DFT results

Q: What does HISS give for the vacancy-fluorine pair (v$_{\mathrm{O}}$–F$_{\mathrm{O}}$) in monoclinic hafnium(IV) oxide (space group P2$_1$/c) (on O bonded to 3 Hf at 2.08 Å on average and O bonded to 3 Hf at 2.08 Å on average, magnetization 1 μB per cell at charge +2 and 0 μB per cell at charge +1, not the lowest-energy form at charge +1) (remark: the pair isn't bound at some charges; the host also self-traps holes; such values missed their lab check)?
A: The vertical transition energy for radiative hole capture, initial charge state +1 is 3.39 eV and the vertical photoionisation energy for hole release from charge state +2 is 5.65 eV.